Calculated properties

Calculations on H2 on the Si-terminated (021) facet of TiSi2 in the C49 structure (axis convention a < c < b) with r2SCAN+rVV10//rev-vdW-DF2 (remark: the same calculation in rev-vdW-DF2 missed its lab check) yield an adsorption energy (negative if bound) of -0.04 eV. With ωB97M(2)//PBE0-D3(BJ), we obtain for the gas-phase reaction GeH3(iBu) → GeH2 + isobutane (remark: the same calculation in ωB97M-V missed its lab check) an activation enthalpy at 298 K (one step) of 251.1 kJ/mol. With transition-state theory on rev-vdW-DF2//r2SCAN+rVV10, we obtain for the reaction Hacac → acac* + H* (by O-H scission; Hacac = acetylacetone (enol)) on amorphous Al2O3 surface bearing 7.2 OH groups per nm² (at a gas pressure of 10 Pa, in a 1.11 nm² simulation cell) (remark: this method missed its lab check on sticking probabilities; a lower path may exist; one patch of a glass that a learned potential made; the product can fall back, so it assumes a further step that takes 1 s; the slab has a lower form; with estimated vibrations) a log10 of the net rate per site in s⁻¹, ignoring competing reactions (150 °C) of -3.8, a log10 of the net rate per site in s⁻¹, ignoring competing reactions (250 °C) of -5.8, a log10 of the net rate per site in s⁻¹, ignoring competing reactions (350 °C) of -7.3 and a log10 of the net rate per site in s⁻¹, ignoring competing reactions (450 °C) of -8.3. Calculations on missing O atom near the interface of amorphous Hf0.5Zr0.5O2 with amorphous SiO2 (a-Hf0.5Zr0.5O2 side, 2.7 Å from interface 1, local coordination 2 Hf + 1 Zr) with hybrid DFT (HSE06) (remark: one site in one model; a metastable level; the glass itself may hold the carrier; includes a wider rearrangement of the stack; not converged with the cell's size; this method missed its lab check; includes rebonding) yield a vertical level above valence band of amorphous Hf0.5Zr0.5O2 (charge +1 to 0) of 5.43 eV, a relaxation energy after the vertical transition (charge +1 to 0) of 1.11 eV, a vertical level above valence band of amorphous Hf0.5Zr0.5O2 (charge 0 to +1) of 3.15 eV, a relaxation energy after the vertical transition (charge 0 to +1) of 1.17 eV and a mass-weighted displacement ΔQ between the charge states (+1/0) of 29.1 amu^½ Å. Calculations on Ru adatom on Ru(0001) at a B step with a triangular microfacet and W at every third edge site with r2SCAN+rVV10 (remark: this method missed its lab check on barriers; the slab's magnetism may be an artefact; the added element's arrangement is assumed) yield a barrier for descending the step by exchange, from its upper edge of 0.840 eV. With RPBE on rescaled r2SCAN geometries, we obtain for H trapped at a vacancy of C in HfC (Fm-3m) (H next to 6 Hf) (remark: not checked against measurements) a binding energy of interstitial H to the vacancy (positive if they attract, without zero-point energy) of 1.59 eV and a binding energy of interstitial H to the vacancy (positive if they attract, with zero-point energy from r2SCAN) of 1.76 eV. Calculations on an In atom (neighbours O at 2.06, 2.09, 2.12, 2.17 and 2.37 Å; nearest metal Zn at 2.86 Å; 3.92 Å from the defect) at an O vacancy (charge +2; the missing O was bonded to 1 In and 2 Ga; nearest metals In at 1.8 Å, Ga at 1.9 Å, Ga at 2.2 Å, Ga at 3.5 Å and Zn at 3.7 Å) in amorphous multicomponent oxide with In, Ga and Zn cations in a mole ratio of 1:2:1 with LAK ΔSCF on r2SCAN geometries (remark: not checked against measurements; a learned potential made the glass; includes a lasting rearrangement of the glass; without the cell's charged background, about 0.2 eV higher per unit of positive charge) yield a core-level In 3d binding-energy shift (relative to its element's mean in the defect-free film) of -0.13 eV. With r2SCAN+rVV10, we obtain for polar orthorhombic (Pca21) HfO2 ((011) film at +1% biaxial strain, single domain, axis 1 the long one and 3 along the polarization as counted from fluorite) (remark: not checked against measurements) an elastic constant C11 of 369 GPa, an elastic constant C22 of 403 GPa, an elastic constant C33 of 397 GPa, an elastic constant C23 of 126 GPa, an elastic constant C13 of 101 GPa and an elastic constant C12 of 137 GPa. Calculations on the gas-phase reaction SiBr(OMe)3 → SiBr(OMe)2 + OMe with CCSD(T)//PBE0-D3(BJ) (remark: not checked against measurements) yield a bond dissociation enthalpy at 298 K of 513.3 kJ/mol. With ωB97M-V//ωB97X-D3(BJ), we obtain for gaseous Nb(OH)4 (name: tetrahydroxoniobium) a change in the cation's energy on relaxing from the neutral's geometry of -1.17 eV. Calculations on a surface Ta atom (bonded to 6 C; 2.3 Å below the surface's top heavy atom; one of 13 alike) of clean TaC(100) surface with PBEsol ΔSCF on r2SCAN+rVV10 geometries (remark: its lab check passed, but had no case like this; its calibration, in a metal, may not carry over) yield a core-level Ta 4f7/2 binding energy (from the Fermi level, calibrated to one measured line) of 23.30 eV. Calculations on wurtzite AlN with Yb on 8.33% of the cation sites (stress-free, one quasi-random Al44Yb4N48 cell, lowest unconstrained path found for polarization reversal in 48 formula units) with HSE06 on r2SCAN+rVV10 geometries (remark: 4f levels left out) yield a theoretical band gap (at the transition state) of 4.63 eV. Calculations on Ge-doped polar orthorhombic ZrO2 (Pca2₁) with Ge on 3.12% of cation sites (zero stress, single Zr31GeO64 SQS, single domain, axis 1 ∥ long axis, axis 3 ∥ P (fluorite reference)) with r2SCAN+rVV10 yield a clamped-ion piezoelectric constant e33 of 0.64 C/m², an internal-strain part of the piezoelectric constant e33 of -2.37 C/m² and a clamped-ion elastic constant C33 of 428 GPa. With DD-RSH-CAM, we obtain for P on Al's site in In3AlAs4 (P-43m) (an ordered alloy) (remark: spin-orbit coupling matters here, and is left out) a transition level above valence band (+2/+1) of 0.70 eV, a transition level below conduction band (+2/+1) of 0.45 eV, a transition level above valence band (+1/0) of 0.96 eV and a transition level below conduction band (+1/0) of 0.19 eV. Calculations on an O atom (bonded to 2 In and 1 Ga; 3.75 Å from the defect) at an O vacancy holding two H (charge +2; as one H on metal and a hydroxyl; the missing O was bonded to 2 In, 1 Ga and 1 Zn; nearest metals Ga at 1.9 Å, Zn at 2.1 Å, In at 2.3 Å, In at 2.5 Å and Zn at 3.3 Å) in InGaZnO4 quenched into the amorphous state at 3 K ps⁻¹ with LAK on r2SCAN geometries (remark: such values missed their lab check; a learned potential made the glass) yield a quadrupole coupling C_Q of ¹⁷O of 4.91 MHz. Calculations on the band of the bend of GeH bonded to three Ge (the higher in wavenumber of 2 such; one mode per cell) at the reacting site after the step O-H* + Hf(NMe2)4 → O-Hf(NMe2)3* + HNMe2 on Ge(100)-(2×1):H,OH (one of each per dimer, OH at the same end of every dimer in a row) (A_cell = 1.3 nm²) with rev-vdW-DF2 (remark: the product may have lower forms) yield a harmonic wavenumber of 531 cm-1.